Simulation summary

Experiment gives undoped GeS2 (amorphous) an optical gap of 3.15 eV. We ran HSE06+D3(BJ) on Cu_{Ge} in GeS2 (P4_2/nmc) (sublattice concentration 1/8) and found that its calculated width of the largest electronic gap close to E_F is 1.559 eV, its calculated energy separation between the highest filled and lowest empty states is 0.000 eV, its net spin magnetization integrated over the cell is 0.999 μ_B and its largest local spin magnetic moment μ_spin is 0.115 μ_B.

When neutral V_{As} (site 2 of 6) in ordered Ga0.5Al0.5As (P3m1) (supercell size: 36 atoms) is calculated with hybrid DFT (HSE06) (remark: doubtful), the calculated width of the largest electronic gap close to E_F is 0.617 eV, the net spin magnetization integrated over the cell is 1 μ_B and the largest local spin magnetic moment μ_spin is 0.127 μ_B.

When Sr_{Na} in NaLi2CrO4 (I-42m) (sublattice concentration 1/4) is calculated with M06-SX (remark: doubtful), the calculated width of the largest electronic gap close to E_F is 1.109 eV.

We ran mTASK on Ru_{S} (3-fold site) in Sb2AsS2 (C2/m) (sublattice concentration 1/12) and found that its calculated width of the largest electronic gap close to E_F is 0.528 eV and its calculated energy separation between the highest filled and lowest empty states is 0.528 eV.

Measurements on LiTaO3 (R3c) find a band gap of 4.7 eV. We ran r2SCAN0 on LiTaO3 (P-1) and found that its calculated width of the largest electronic gap close to E_F is 7.108 eV and its calculated energy separation between the highest filled and lowest empty states is 7.108 eV.

We ran hybrid DFT (HSE06) on Al_{Cd} (site 6 of 7) in MgCd7SSe7 (P3m1) (sublattice concentration 1/21) (remark: doubtful: the k-mesh, or the interpolation on it, may be too coarse) and found that its calculated width of the largest electronic gap close to E_F is 1.271 eV.

When Re_{Mg} in α-Mg2C3 (sublattice concentration 1/16) is calculated with DD-RSH-CAM, the calculated width of the largest electronic gap close to E_F is 1.280 eV, the calculated energy separation between the highest filled and lowest empty states is 1.280 eV, the net spin magnetization integrated over the cell is 1 μ_B and the largest local spin magnetic moment μ_spin is 0.445 μ_B.

When Ge_{Cd} in stannite Cu2CdSiTe4 (I-42m) (sublattice concentration 1/4) is calculated with hybrid DFT (HSE06) (remark: doubtful: the k-mesh, or the interpolation on it, may be too coarse), the calculated width of the largest electronic gap close to E_F is 0.256 eV and the calculated energy separation between the highest filled and lowest empty states is 0.256 eV.

When Ag2HgSnS2Se2 (C2) is calculated with GW (G₀W₀@HSE06), the calculated width of the largest electronic gap close to E_F is 0.665 eV and the calculated energy separation between the highest filled and lowest empty states is 0.665 eV.

We ran HISS on Zn4In4PO9 (R3m) (intermediate pair) and found that its calculated width of the largest electronic gap close to E_F is 0.910 eV, its net spin magnetization integrated over the cell is 2 μ_B and its largest local spin magnetic moment μ_spin is 0.475 μ_B.

When Ti_{Ge} in GeCu2O4 (C2/c) (sublattice concentration 1/4) is calculated with r2SCAN0, the calculated width of the largest electronic gap close to E_F is 4.748 eV, the calculated energy separation between the highest filled and lowest empty states is 4.748 eV, the net spin magnetization integrated over the cell is 0.000 μ_B and the largest local spin magnetic moment μ_spin is 0.797 μ_B.

Measurements on BP (adamantine, F-43m) find a band gap of 2.0 eV (300 K). We ran DD-r2SCANH on wurtzite BP and found that its calculated width of the largest electronic gap close to E_F is 1.839 eV and its calculated energy separation between the highest filled and lowest empty states is 1.839 eV.

When AlAsO4 (P2_1) is calculated with r2SCANh, the calculated width of the largest electronic gap close to E_F is 6.007 eV and the calculated energy separation between the highest filled and lowest empty states is 6.007 eV.

We ran hybrid DFT (HSE06) on As_{P} in In5NP4 (I-4) (sublattice concentration 1/16) and found that its calculated width of the largest electronic gap close to E_F is 0.868 eV and its calculated energy separation between the highest filled and lowest empty states is 0.868 eV.

When Se_{O} (next to 1 Si) in Ba3SiO5 (I4/mcm) (sublattice concentration 1/20) is calculated with hybrid DFT (HSE06), the calculated width of the largest electronic gap close to E_F is 4.993 eV and the calculated energy separation between the highest filled and lowest empty states is 4.993 eV.

When neutral Au_{Cs} in CsRbAuP (Amm2) (supercell size: 32 atoms) is calculated with hybrid DFT (HSE06), the calculated width of the largest electronic gap close to E_F is 1.405 eV and the calculated energy separation between the highest filled and lowest empty states is 1.405 eV.

Experimentally, undoped ZnSe0.5Te0.5 (alloy, F-43m) has a band gap of 2.3 eV. When neutral Te_{i} in ordered ZnSe0.5Te0.5 (P3m1) (supercell size: 36 atoms) is calculated with PBE0, the calculated width of the largest electronic gap close to E_F is 2.339 eV and the calculated energy separation between the highest filled and lowest empty states is 2.339 eV.

When neutral V_{Te} (site 3 of 3) in In5Ga3Te3Se5 (P1) (supercell size: 32 atoms) is calculated with HSE06+D3(BJ), the calculated width of the largest electronic gap close to E_F is 0.764 eV and the calculated energy separation between the highest filled and lowest empty states is 0.764 eV.

We ran hybrid DFT (HSE06) on CsCu2Cl2I (P2_1/m) and found that its calculated width of the largest electronic gap close to E_F is 3.530 eV and its calculated energy separation between the highest filled and lowest empty states is 3.530 eV.

When Tl_{K} in Cs2KRhCl6 (Fm-3m) (sublattice concentration 1/4) is calculated with DFT (LDA), the calculated width of the largest electronic gap close to E_F is 1.402 eV and the calculated energy separation between the highest filled and lowest empty states is 1.402 eV.

When K5PdO2Br (P4/mmm) is calculated with hybrid DFT (HSE06), the calculated width of the largest electronic gap close to E_F is 1.660 eV and the calculated energy separation between the highest filled and lowest empty states is 1.660 eV.

We ran DD-r2SCANH on Ge_{Bi} in Bi6MoO12 (R-3) (sublattice concentration 1/18) and found that its calculated width of the largest electronic gap close to E_F is 2.200 eV, its calculated energy separation between the highest filled and lowest empty states is 2.200 eV, its net spin magnetization integrated over the cell is 1 μ_B and its largest local spin magnetic moment μ_spin is 0.513 μ_B.

We ran LC-ωPBE on Mo substituting for W (next to 5 S and 1 Te) in W3S4Te2 (Cm) (1 in 9) and found that its calculated width of the largest electronic gap close to E_F is 5.192 eV and its calculated energy separation between the highest filled and lowest empty states is 5.192 eV.

We ran r2SCAN+SOC on Ga3Al5PAs7 (Pm) and found that its calculated width of the largest electronic gap close to E_F is 1.600 eV and its calculated energy separation between the highest filled and lowest empty states is 1.600 eV.

When neutral V_{Se} (site 3 of 3) in Zn6SSe5 (Pmm2) (supercell size: 24 atoms) is calculated with RS-DDH, the calculated width of the largest electronic gap close to E_F is 1.832 eV and the calculated energy separation between the highest filled and lowest empty states is 1.832 eV.

When a neutral F interstitial in FrRuF6 (R-3m) (24-atom cell) is calculated with hybrid DFT (HSE06), the calculated width of the largest electronic gap close to E_F is 2.346 eV, the calculated energy separation between the highest filled and lowest empty states is 2.346 eV, the net spin magnetization integrated over the cell is 10 μ_B and the largest local spin magnetic moment μ_spin is 1.898 μ_B.

We ran hybrid DFT (HSE06) on neutral Ga_{B} in Ga2BN3 (Imm2) (supercell size: 30 atoms) and found that its calculated width of the largest electronic gap close to E_F is 4.071 eV and its calculated energy separation between the highest filled and lowest empty states is 4.071 eV.

We ran hybrid DFT (HSE06) on P_{Se} (site 2 of 3) in Cd8SSe3Te4 (P3m1) (sublattice concentration 1/9) and found that its calculated width of the largest electronic gap close to E_F is 0.958 eV and its calculated energy separation between the highest filled and lowest empty states is 0.000 eV.

We ran MGGAC on As_{Ge} in pyrite-type GeN2 (sublattice concentration 1/8) and found that its calculated width of the largest electronic gap close to E_F is 1.323 eV and its calculated energy separation between the highest filled and lowest empty states is 0.000 eV.

When Ti_{Ge} in thortveitite-type Sc2Ge2O7 (sublattice concentration 1/6) is calculated with hybrid DFT (HSE06), the calculated width of the largest electronic gap close to E_F is 6.181 eV and the calculated energy separation between the highest filled and lowest empty states is 6.181 eV.

We ran DFT-PBEsol on In_{Mg} (site 2 of 4) in ordered Mg0.875Zn0.125O (R-3m) (doped with 14.3% indium) (remark: doubtful) and found that its calculated width of the largest electronic gap close to E_F is 1.004 eV.

In experiments on undoped InSb (sphalerite, F-43m), the band gap is 0.18 eV (at Γ). We ran hybrid DFT (HSE06) on Se_{In} in InSb-I (sublattice concentration 1/16) and found that its calculated width of the largest electronic gap close to E_F is 0.802 eV and its calculated energy separation between the highest filled and lowest empty states is 0.000 eV.